Simulation summary

Q: What does ωB97M-V//r²SCAN+rVV10 give for WF6 adsorbed on Si0.5Ge0.5(100)-(2×1), with one Cl on each dimer atom (coverage 0.82 per nm², intact) (remark: not checked against measurements; one random arrangement of the alloy)?
A: The electronic adsorption energy ΔE_ads, exothermic negative is -0.28 eV.

Task: estimate the r²SCAN ΔSCF on HSE06 geometries result for an O atom (bonded to 3 Ga at 1.83 to 1.95 Å; 2.9 Å from the defect's centre; 3.5 Å into the β-Ga2O3 from the interface) at an O vacancy with added H (charge +1; 1.0 Å into the β-Ga2O3 from the interface) in a stack of Al2O3 (amorphous) on Ga2O3(-201) (β phase) (remark: atoms' shifts narrowly missed their lab check; one small model of the interface; the glass has partly ordered).
Answer: core-level O 1s binding-energy shift (relative to the mean line inside the β-Ga2O3 without the defect) 0.56 eV